Q: What does r2SCAN+U give for Cu9Mg8Fe3Sb4O27 in P321, no. 150?
A: The volume is 12 Å³ per atom.

Task: estimate the r2SCAN+rVV10 result for CuNi4Se5 in I4/mmm, no. 139.
Answer: magnetic moment 0.0 μB per atom

Task: estimate the diffusion Monte Carlo on cohesion (with LDA's fixed nodes, against r2SCAN) result for Be2AlF7 in R-3, no. 148.
Answer: correction by diffusion Monte Carlo to the cohesive energy -0.04 eV per atom

Q: What does r2SCAN give for Sc2HfNbSi2 in P-4m2?
A: The volume is 19 Å³ per atom.

Task: estimate the r2SCAN+rVV10 result for Bi2NiSiS6 in P2_1/c, no. 14.
Answer: formation energy -0.5 eV per atom

Task: estimate the r2SCAN result for Nb4Si in P4/nbm, no. 125.
Answer: formation energy -0.3 eV per atom

Task: estimate the r2SCAN result for CaMn2GeN4 in I-42m, no. 121.
Answer: formation energy -0.6 eV per atom

Q: What does r2SCAN+U+rVV10 give for molybdenum(III) fluoride in R-3c, no. 167?
A: The density is 4.69 g/cm³ and the energy above competing phases is -287 meV/atom.
Experiment gives MoF3 (R-3c) a density of 4.64 g/cm³ (VF3 type, rhombohedral, powder, directly observed density, not X-ray).

Q: What does r2SCAN give for ZnCoFe2V2O10 in Pmn2_1, no. 31?
A: The gain of a spin spiral over the lowest collinear order is 3.5 meV per magnetic atom, the twist of the spin spiral is 492 ° per nm, the period of the spin spiral is 7 Å and the angle from collinear of the spiral's nearest spins that turn is 70 °.

Q: What does LDA give for CoGa2 in P4/mmm, no. 123?
A: The volume is 13 Å³ per atom.

Q: What does r2SCAN give for K3AlGe2Ta4O17 in C2/m, no. 12?
A: The volume is 11 Å³ per atom.

Q: What does r2SCAN give for CuTiNbO5 in P2_1, no. 4?
A: The volume is 14 Å³ per atom.

Q: What does spin-polarised G₀W₀@HSE06 (with r2SCAN+U's spin-orbit coupling added) give for ZnGaMoO4 in R3m, no. 160 (start: HSE06)?
A: The band gap by G0W0 from HSE06 with spin-orbit coupling is 2.56 eV, the splitting of the conduction edge between the spins by G0W0 from HSE06 with spin-orbit coupling is 0.00 eV and the margin from the conduction edge up to the lowest empty d level by G0W0 from HSE06 with spin-orbit coupling is 1.79 eV.

Q: What does r2SCAN give for rubidium silicofluoride in Immm, no. 71?
A: The magnetic moment is 0.0 μB per atom.

Q: What does r2SCAN+rVV10 give for La2TiWS6 in P1, no. 1?
A: The formation energy is -1.8 eV per atom.

Task: estimate the r2SCAN result for the (001) surface of Ba10Ni5O17 in Immm, no. 71.
Answer: work function 2.4 eV

Q: What does r2SCAN+U give for CuCoF3 in P-1?
A: The formation energy is -1.9 eV per atom.

Task: estimate the r2SCAN result for ZrTiGe2N5 in P3m1, no. 156.
Answer: density 5.62 g/cm³, energy above competing phases 102 meV/atom, cohesive energy 5.56 eV/atom and states at Fermi level 0.14 per eV per atom

Task: estimate the r2SCAN result for Co2MnSi in Imm2.
Answer: bulk modulus 168 GPa

Q: What does r2SCAN+rVV10 give for Mg2MoSe3 in P1, no. 1?
A: The volume is 21 Å³ per atom.

Q: What does r2SCAN+rVV10 give for BiRuTaO7 in Imma, no. 74?
A: The density is 7.11 g/cm³, the energy above competing phases is 161 meV/atom, the cohesive energy is 5.46 eV/atom and the states at Fermi level is 0.24 per eV per atom.

Task: estimate the r2SCAN result for the (11-23) surface of Y2Co3Ru in R-3m, no. 166.
Answer: work function 3.4 eV

Task: estimate the r2SCAN+rVV10 result for Mn2CrSbS6 in Cm.
Answer: density 3.98 g/cm³, energy above competing phases 64 meV/atom, cohesive energy 3.95 eV/atom and states at Fermi level 0.11 per eV per atom

Task: estimate the r2SCAN result for Y2TiFe6Os3B6 in R-3m, no. 166.
Answer: density 9.37 g/cm³, energy above competing phases 183 meV/atom, cohesive energy 5.98 eV/atom and states at Fermi level 0.49 per eV per atom